Calculated properties

Task: estimate the DFT (r2SCAN) result for the (11-1) surface of K4Ti3S14 in C2/c (ending in K over S).
Answer: outward displacement of the outermost K atoms relative to the slab centre -0.45 Å

Task: estimate the hybrid DFT (HSE06) result for interstitial O in monoclinic HfO2 in P21/c.
Answer: trap level Et − Ev (2+/+) 0.83 eV, trap depth Ec − Et (2+/+) 4.89 eV, trap level Et − Ev (+/0) 0.94 eV, trap depth Ec − Et (+/0) 4.77 eV, trap level Et − Ev (0/2-) 2.49 eV and trap depth Ec − Et (0/2-) 3.23 eV